DFT results

Calculations on Ga4GeSb2Se in I-42m with SevenNet-0 (machine-learned potential) yield a formation enthalpy of -0.21 eV atom⁻¹. With r2SCAN+rVV10, we obtain for AlCo2La2 in #71 (remark: doubtful: it includes the strain energy of another functional's geometry) a formation enthalpy of -0.13 eV atom⁻¹. Calculations on wurtz-stannite Ag2CdS4Si with LAK (remark: doubtful: it includes the strain energy of another functional's geometry) yield a formation enthalpy of -0.67 eV atom⁻¹. With WC, we obtain for BiF4Tl in #166 a formation enthalpy of -2.25 eV atom⁻¹.